Calculated properties

- zinc dibromide in #122, Ga incorporated on the Zn sublattice, on 1 of 10 sublattice sites: DFT (PBEsol) substitution energy E_sub 1.30 eV
- ZnCaBaP2 in #36, (100)-oriented surface, film thickness 8.3 Å: hybrid DFT (HSE06) calculated E_gap 1.47 eV
- HgRb2O2 in #139, Ga incorporated on the Hg sublattice, on 1 of 9 sublattice sites: hybrid DFT (HSE06) calculated width of the largest electronic gap close to E_F 2.209 eV, calculated occupied-unoccupied gap 0.848 eV, net spin magnetisation per cell 1 Bohr magnetons, largest on-site spin moment 0.126 Bohr magnetons
- InGa3NAs3 in Pm, neutral In vacancy, 32-atom cell: DFT (r2SCAN) electronic density of states near the Fermi level (within about 0.4 eV) 0.230 states/eV per atom
- SrCaAg2 in P4/mmm, (110) surface, 5.3 Å film: r²SCAN+D3(BJ)-ATM γ_surf 0.67 J/m^2
- AlGaN2 in #33, (010)-oriented surface, film thickness 15.7 Å: DFT (r2SCAN) calculated E_gap 3.06 eV
- Sn5Ge2Si5 in #6, Ga incorporated on the Sn sublattice (next to 1 Ge and 3 Sn), on 1 of 10 sublattice sites: DFT (r2SCAN) electronic density of states near the Fermi level (within about 0.4 eV) 0.109 states/eV per atom
- Zn6NbZr in #123, Mg incorporated on the Zn sublattice (next to 4 Nb and 8 Zn), on 1 of 24 sublattice sites: vdW-DF-cx electronic density of states near the Fermi level (within about 0.4 eV) 0.542 states/eV per atom
- Ni5Co4Fe4 in #87, (100)-oriented surface, film thickness 8.9 Å: DFT (r2SCAN) electron work function 4.23 eV
- MoPAs in #12: DFT (PBEsol) electronic density of states near the Fermi level (within about 0.2 eV) 0.247 states/eV per atom, Hill-averaged shear modulus G_H 111.8 GPa, VRH Young's modulus 277.2 GPa, polycrystalline Poisson's ratio ν (Hill average) 0.240, polycrystalline longitudinal sound velocity 6.699 km s⁻¹, v_t (polycrystal) 3.918 km s⁻¹
- BaRh2Sn in P63/mmc, (10-10) surface, 11.8 Å film: DFT (PBEsol) calculated E_gap 0.00 eV
- Sr3Li4Si2N6 in #12, C incorporated on the N sublattice (7-fold site), on 1 of 18 sublattice sites: hybrid DFT (HSE06) calculated occupied-unoccupied gap 1.512 eV, net spin magnetisation per cell 1 Bohr magnetons, largest on-site spin moment 0.341 Bohr magnetons
- Mo3Mg2O8 in #186, Mn incorporated on the Mg sublattice (4-fold site), on 1 of 4 sublattice sites: B1WC (remark: doubtful: this method may have relaxed the cell to another structure than the given one) largest on-site spin moment 4.414 Bohr magnetons
- In5Bi2Te in Fmm2: DFT (r2SCAN) electronic density of states near the Fermi level (within about 0.4 eV) 0.420 states/eV per atom
- tantalum diselenide in #166, 2D sheet, 3-layer-thick film: HSEsol calculated E_gap 0.00 eV; vs experiment: bulk TaSe2 (phase not stated): band gap 0 eV (a metal, no gap)
- BaSnO3 in R-3, (11-20) surface, 11.4 Å film: r²SCAN+D3(BJ) γ_surf 0.88 J/m^2